Compound  Space group  System  Theory  Remark  Minimum Pd–Sb interatomic distance in charge state -1 [Å]  Δr(Pd) from the lattice site, q = -1 [Å]
zinc-blende indium antimonide  F-43m  Pd_In  hybrid DFT (HSE06)  this charge state isn't settled  2.59  0.03